Simulation summary

Q: What does RPBE give for L10 NiFe (space group P4/mmm)?
A: The DOS near E_F (about ±0.4 eV) is 0.691 states/eV per atom, the spin polarization P close to the Fermi level is -39.76 % and the maximum site-projected spin moment is 2.664 μB.
As measured, Fe0.5Ni0.5 (alloy, Fm-3m) has an ordered moment of 2.6 μB (for Fe, neutron diffraction and magnetometry).